[DFT-HSE06] H_i near the amorphous-Al₂O₃/β-Ga₂O₃(-201) heterointerface, d = 4.2 Å from interface 2 into a-Al₂O₃, bonding: 1 O (q = +1), 2 Al (q = -1) (remark: one site in one model; one charge is only metastable; this method missed its lab check; includes rebonding): vertical level above valence band of β-Ga2O3 (charge 0 to +1) = 0.84 eV, ionic relaxation energy in charge state +1 after a vertical transition from charge state 0 = 5.63 eV, mass-weighted distortion ΔQ (+1/0) = 3.7 amu^½ Å
[rev-vdW-DF2] SiHI2 adsorbed on Ru/Si-terminated CsCl-type RuSi(110) precovered with 7.2 Cl per nm², 0.97 nm² cell (remark: this method missed its lab check on clean surfaces; the layer rearranges into a higher form than its reference, and a lower one may exist): reaction energy to form it from the gases HI, SiH₄ and H₂ = -2.03 eV, adsorption energy difference from the bare surface (positive if weaker) = 1.47 eV
[PBE0-D3(BJ)/SMD//B3LYP-D4] hydrolysis of the Si–C bond in SiF₃-CH₂Si(OH)₃ (a cluster model of SiC or SiCO) by water in aqueous solution, extra explicit H2O: 3, medium: pure water, path: associative, not the lowest found (remark: this method missed its lab check): ΔG‡ at 25 °C (maximum rise in G from the reactants or any prior minimum) = 148.0 kJ/mol
[RPBE//rev-vdW-DF2] the reaction CH3CH2OH* → CH2CH2OH* + H* on Ir(111) precovered with 1.9 (EtCp) per nm², 1.61 nm² cell (remark: not checked against measurements): surface reaction energy ΔE, each adsorbate in its own cell = 0.22 eV
[HSE06 + transition-state theory with r²SCAN prefactors] H_i in a-InGaZnO₄, averaged over sites (remark: a learned potential made the glass; not checked against measurements; leaves out hops that are too fast for the theory, which lowers the mean): common logarithm of the proton jump frequency in s⁻¹ from one O to another over the lowest barrier, charge state +1, at 400 °C = 8.4
[ωB97M-V//ωB97X-D3(BJ)] the gas-phase protolysis ReF6 + CH3OH → Re(CH3O)F5 + HF: Eckart κ(T) for the highest transition state at T = 100 °C = 1.1, Eckart κ(T) for the highest transition state at T = 200 °C = 1.1, Eckart κ(T) for the highest transition state at T = 300 °C = 1, Eckart κ(T) for the highest transition state at T = 400 °C = 1
[RPBE on r²SCAN geometries] nickel monosilicide [Pnma, #62], vacancy-mediated migration of rhodium, Ni sublattice, paired with V_Ni, lattice parameters b < a < c (remark: not checked against measurements; activation energies built on it missed their lab check): E_m along [010] = 2.33 eV, E_m (3D), upper bound = 2.54 eV, highest saddle-point energy for solute jumps, relative to the most stable solute–vacancy pair = 2.32 eV
[r²SCAN+rVV10] Si₀.₅Ge₀.₅(100)-(2×1):Cl (one Cl per dimer atom), etch step (*Ge)2SiCl2 + H(g) → (*Ge)SiHCl2 + *Ge• (H• breaking the Si-Ge back bond, from the Si side; once the site has reacted with 1 Cl2), cleaving the 2.43 Å bond of one Si at the site, initially bound to Cl (2.03, 2.09 Å) and Ge (2.37, 2.43 Å), 1.22 nm² slab cell (remark: includes the strain of a crowded layer; one random arrangement of the alloy): d(Si–H) of the new bond in the product = 1.49 Å
[HSE06 ΔSCF on r²SCAN+rVV10 geometries] bare β-Si₃N₄ (0001) surface, O atom (bonded to C and Ti, and to Si of the surface; one of 2 alike) of intact adsorbed Ti(OiPr)4, adsorbate coverage of 0.67 per nm² (remark: its lab check passed, but had no case like this; the surface is metastable, as it has a lower form): O 1s BE (vs. E_vac of the adsorbate-free surface, one-point calibration to experiment) = 538.38 eV
[r²SCAN on r²SCAN+rVV10 geometries] monoclinic ZrO₂(-111) hydroxylated to 4.5 bridged OH groups/nm², C atom (bonded to 3 H and N; C-N 1.47 Å; one of 3 alike) of intact adsorbed Zr(NEtMe)4, adsorbate coverage of 0.75 per nm² (remark: a bond of the surface opens): ground-state Bader charge of C = 0.23 e, atoms-in-molecules (AIM) charge on C with the core vacancy present and its charge counted = -0.83 e, Bader electrons gained by the adsorbate upon core-hole creation (overestimates the charge transfer) = 0.15, spread of initial-state C 1s binding-energy shifts over like sites (maximum minus minimum) = 0.27 eV
[DFT-r2SCAN] vanadium nitride [P-6m2, #187], vacancy-mediated migration of magnesium, replacing vanadium, with a vanadium-site vacancy as its partner (remark: this method missed its lab check; a structure wasn't relaxed in its final electronic state): diffusion activation energy at constant vacancy concentration = 1.96 eV
[r²SCAN+rVV10] amorphous Ta3N5, reaction Ta-N + HCl → Ta-Cl + H-N of one molecule with one Ta-N bond, at one 2.04 Å bond picked as typical, with the attacked Ta bonded to 5 N, and the leaving N to 4 Ta at angles of 97°, 98° and 140° to the bond (remark: this method missed its lab check on reaction energies; a learned potential made the glass; other bonds change too; the search is unsure in glasses with a metal; the molecule splits at another bond first; the attacked bond doesn't fully break): Δ_rG at 25 °C and gas partial pressures of 1 bar each = 1.96 eV, Δ_rG at 400 °C and gas partial pressures of 1 bar each = 2.59 eV, Δ_rG at 900 °C and gas partial pressures of 1 bar each = 3.41 eV
[DFT-PBEsol] amorphous Co50Mo50, melt-quenched, begun with parallel moments (remark: a learned potential made the glass): approx. PDOS_Co(E_F)/ΣPDOS(E_F) = 63 %, approx. PDOS_Mo(E_F)/ΣPDOS(E_F) = 37 %
[HSE06 on r²SCAN geometries] Si(111) with one Si-H bond per outermost atom, of which 0.9 per nm² are converted to Si-I, recoil ejection of I from the surface, T = 0 K, cell area A = 1.15 nm², outward recoil ⊥ surface, outermost I bound to 1 surface Si (remark: the same calculation in r2SCAN missed its lab check on differences between elements' cohesive energies): rigid dissociation energy for loss of neutral I (no atoms relaxed) = 3.08 eV
[DFT-HSE06] carbon [Fd-3m, #227], tin-vacancy complex (Sn_C–V_C), charge 0, spin 1, about D3d symmetry, nucleus: Sn with 6 C at 2.09 Å, part of the defect, 2.09 Å from the atom with the most spin: spin density integrated over the atom's Voronoi cell = -0.004 electrons, N_s↑ − N_s↓ in the atom's PAW sphere = -0.042 electrons, spin-up minus spin-down p occupation in the atom's PAW sphere = -0.092 electrons, integrated d spin density inside the atomic PAW sphere = 0.238 electrons, f component of the site's PAW-sphere spin magnetisation = 0.009 electrons
[r²SCAN+rVV10] hydroxylated (-111) surface of monoclinic HfO₂ with 2.3 terminal OH/nm² and 2.3 bridging OH/nm², band of the antisymmetric Hf-O stretch of O bonded to two Hf (mixed with the bend of OH bonded to two Hf; one mode per cell) at the reacting site after the step O-H* + HfCp2Cl2 → O-Hf(C5H5)2Cl* + HCl, supercell cross-section 1.3 nm² (remark: the product may have lower forms): average interatomic distance in the bonds that stretch = 1.956 Å, Cartesian IFC between the bonded atoms in the bond direction = 16.0 eV/Å², share of the assigned vibration in the band = 69 %
[harmonic transition-state theory on optB88-vdW//rev-vdW-DF2] dissociation of adsorbed N₂H₄ into 2 adsorbed NH₂ on Mo(110) with 4.5 preadsorbed N(CH₃)₂ per nm², cell cross-section 1.12 nm^2 (remark: the same calculation in rev-vdW-DF2 missed its lab check on clean surfaces' barriers; the layer rearranges into a higher form than its reference, and a lower one may exist; the barrier may be too high, as the path starts above the reactants' lowest state): log10 k_fwd (s⁻¹) at 200 °C = 4.0, log10 k_fwd (s⁻¹) at 300 °C = 5.5, log10 k_fwd (s⁻¹) at 400 °C = 6.5, 300 °C reverse rate constant per site at unit coverages, log10(k/s⁻¹) = -19.7
[RPBE//rev-vdW-DF2] AlH2(hfac) adsorbed on Al/Cu-terminated θ-CuAl2(101), hfac: hexafluoroacetylacetonate (remark: the same calculation in rev-vdW-DF2 missed its lab check): adsorption energy E_ads (negative = bound) = -0.30 eV, formation energy w.r.t. Al(s) + H₂O(g) + CH₄(g) + HF(g) + H₂(g) = 10.20 eV
[DD-r²SCAN] HfSiO4 [I41/amd], N on O's site, net spin 2 μB at charge +3 and 1 μB at charge +2, in a metastable form at charge +2 (remark: one charge is never the lowest (negative U); the same atoms are lower as another defect; the spin is unsure): total mass-weighted distortion ΔQ (+3/+2) = 4.02 amu^½ Å, maximum ionic displacement between the +3 and +2 charge states = 0.60 Å
[DFT-HSE06] cassiterite (tin dioxide), gallium–niobium defect pair (Ga_Sn–Nb_Sn), charge +1, spin 1/2, about Cs symmetry, nucleus: Nb with 6 O at 1.86 to 2.09 Å, part of the defect, 4.81 Å from the atom with the most spin (remark: not checked against measurements): ⁹³Nb quadrupole coupling constant e²Qq/h = 49.7 MHz, quadrupolar asymmetry parameter η_Q = 0.69
[DFT (LDA)] wurtzite GaN with Ca on 16.7% of the cation sites and Ti on 16.7% of the cation sites, (0001) film at +2% biaxial strain, one quasi-random Ga32Ca8Ti8N48 cell, uniform polarization reversal through the layered hexagonal structure (remark: not checked against measurements): ferroelectric switching energy barrier = 265.3 meV per formula unit, relative energy of the reversed state (initial state = 0, dopants not redistributed) = 1.3 meV per formula unit, half of the polarisation reversal 2P_s along the c-axis = 113.4 μC cm⁻²
[DFT-r2SCAN] O_i in a-In-Ga-Zn-O (In:Ga:Zn = 2:1:1), at a site where it relaxes in charge state 0 to a peroxide ion, with O–In bonds of 2.25, 2.27 and 2.28 Å on one O and 2.15 and 2.59 Å on the other (remark: a learned potential made the glass; not checked against measurements, and a related check on crystals missed; a single hole may be bound too weakly; one site in one model; a lower form of another sort isn't counted): effective electron correlation energy (U) = -0.39 eV
[DFT-r2SCAN] amorphous In-Ga-Zn oxide (In:Ga:Zn = 2:1:3), In atom (bonded to 4 O at 2.04 to 2.10 Å), defect-free, quenched sample 3 (remark: such values missed their lab check, which had only other elements; a learned potential made the glass): QCC C_Q for In-115 = -153 MHz, η_Q = 0.75
[DFT-HSE06] H interstitial near the amorphous La₂O₃/amorphous SiO₂ interface, in a-La₂O₃ 3.1 Å from interface 1, nearest neighbours 1 La + 1 O when q = +1, 3 La when q = -1, E_F set at the a-La₂O₃ valence-band edge, reference H₂ molecules (remark: one site in one model; the H stays a proton, with its electrons on the stack's own atoms; not checked against measurements): ΔE_f, charge state 0 = 1.01 eV
[ωB97X-D3(BJ) (ωB97X-V for some structures)] pre-reactive complex for the protonolysis reaction RuO(OH)F₃ + H₂O → RuO(OH)₂F₂ + HF in the gas phase, S = 0: ΔS(298 K, 1 bar) relative to separated reactants = -141.5 J/(mol K)
[r²SCAN+rVV10] a shorted capacitor of tetragonal (P4mm) PbTiO3 (001) on SrO-ended SrRuO3(001) and under SrO-ended SrMoO3(001), 17 cation planes thick, ending in TiO2, cubic perovskite SrRuO3 and cubic perovskite SrMoO3 strained to fit the film, abrupt single-domain model, polarized away from the top interface, at the interface that the polarization points away from (remark: not checked against measurements): areal number density of film Ti to electrode Sr contacts = 26.6 per nm², min. contact length (film Ti to electrode Sr) = 3.35 Å, mean contact distance between the film's titanium and the electrode's strontium atoms = 3.35 Å, areal number density of film Pb to electrode Sr contacts = 6.6 per nm², min. contact length (film Pb to electrode Sr) = 4.06 Å, mean contact distance between the film's lead and the electrode's strontium atoms = 4.06 Å
[r²SCAN ΔSCF on r²SCAN+rVV10 geometries] bare cubic TaN(100), distorted, C atom (bonded to 3 H and C; one of 2 alike) of intact adsorbed Ru(EtCp)2, coverage 0.65 per nm² (remark: not checked against measurements; the thin slab distorts; the surface is metastable, as it has a lower form; a lower magnetic state wasn't used; partly dissociated, with a bond stretched by over 18%; the slab is probably too thin, so it may be 0.4 eV off; a bond of the surface opens): initial-state part of the C 1s shift (relative to C bonded to 3 H and C in gaseous Ru(EtCp)2, after adding the adsorbate-free surface's work function) = 0.31 eV
[DD-RSH-CAM] 2H-molybdenum ditelluride, cerium-for-molybdenum substitution (remark: not checked against measurements): zero-phonon transition energy for hole capture by the q = -2 defect = 0.59 eV, structural relaxation energy after a defect of charge -2 captures a hole = 0.08 eV, free-to-bound emission peak (radiative hole capture, initial q = -2) = 0.50 eV, full width at half maximum of the emission band at room temperature for hole capture at charge -2 = 0.15 eV
[DFT-r2SCAN] amorphous In-Ga mixed oxide with a molar In-to-Ga ratio of 2:1, O atom (bonded to 3 In at 2.07 to 2.24 Å), defect-free quenched configuration #5 (remark: such values missed their lab check; a learned potential made the glass; the sign means little, as η is near 1): C_Q (e²qQ/h) of ¹⁷O = -5.16 MHz, η_Q = 0.95
[r²SCAN-D4//ωB97X-D3(BJ)] pre-reactive complex for the protonolysis reaction RhCl(CO)₂ + CH₃SH → Rh(CH₃S)(CO)₂ + HCl in the gas phase, S = 0 (remark: not checked against measurements): H − H(separated reactants) at 298 K = -133.6 kJ/mol
[LAK on r²SCAN geometries] amorphous In-Ga-Zn oxide (In:Ga:Zn = 2:1:2), O atom (bonded to 2 In and 2 Zn; 3.34 Å from the defect) at interstitial H (charge +1; as a hydroxyl; nearest metals Zn at 2.4 Å, In at 2.7 Å, In at 2.7 Å, In at 2.8 Å and Zn at 2.9 Å) (remark: such values missed their lab check; a learned potential made the glass): C_Q (e²qQ/h) of ¹⁷O = 2.16 MHz
[ωB97M-V/C-PCM//B3LYP-D4] breaking of the Zr-O bond in a cluster model of ZrO₂, Zr(OH)F₂-OZr(OH)₃, on reaction with H₃PO₄ in the aqueous phase, 3 further explicit waters, etchant at 1 mol/L, a second alternative to the lowest path found, a path on which the metal first binds the new group (remark: this method missed its lab check; the metal has fewer neighbors than in many solids, so may react far more easily than its film; the metal may hold too few waters; ωB97M-V's barriers on metals are below measured ones; forms with a further bridge, which can be much lower, were left out): ΔG‡ at 25 °C (maximum rise in G from the reactants or any prior minimum) = 84.4 kJ/mol